{"compound": "ZrGeSb", "space_group": "P4/nmm", "system": "(001) surface", "method": "r²SCAN", "work function [eV]": 4.91}
{"compound": "MnGa4(411) surface", "space_group": "Im-3m, no. 229", "method": "r²SCAN", "work function [eV]": 4.18}
{"compound": "Zr3S(101) surface", "space_group": "P4_2/n, no. 86", "method": "r²SCAN+rVV10", "work function [eV]": 3.42}
{"compound": "U2C2Se(0001) surface", "space_group": "P-3m1, no. 164", "method": "r²SCAN+rVV10", "work function [eV]": 4.79}
{"compound": "SrCu2Al9(100) surface", "space_group": "I4_1/amd, no. 141", "method": "r²SCAN", "work function [eV]": 3.43}
{"compound": "Zr2Ir3Si5(010) surface", "space_group": "Ibam, no. 72", "method": "r²SCAN", "work function [eV]": 4.28}
{"compound": "Sr7Nb6O21(0001) surface", "space_group": "R-3, no. 148", "method": "r²SCAN+rVV10", "work function [eV]": 2.40}
{"compound": "MoBe", "space_group": "Cmcm", "system": "(130) surface", "method": "r²SCAN", "work function [eV]": 4.59}
{"compound": "Ti3N2(311) surface", "space_group": "C2/m, no. 12", "method": "r²SCAN", "work function [eV]": 3.31}
{"compound": "Zr5RuSb3(10-10) surface", "space_group": "P6_3/mcm, no. 193", "method": "r²SCAN", "work function [eV]": 4.31}
{"compound": "ScNiCu", "space_group": "Imma", "system": "(211) surface, no spin", "method": "r²SCAN", "work function [eV]": 3.79}
{"compound": "Y4Se3S2", "space_group": "C2/m", "system": "(101) surface", "method": "PBEsol", "work function [eV]": 3.36}
{"compound": "NbNi2B2", "space_group": "I4/mmm", "system": "(103) surface", "method": "r²SCAN", "work function [eV]": 4.59}
{"compound": "Mg4CdTl3(104) surface", "space_group": "P4/mmm, no. 123", "method": "r²SCAN", "work function [eV]": 3.85}
{"compound": "TiNb3C4", "space_group": "Cmmm", "system": "(201) surface", "method": "r²SCAN", "work function [eV]": 3.63}
{"compound": "La5Au2", "space_group": "C2/c", "system": "(100) surface", "method": "r²SCAN", "work function [eV]": 2.50}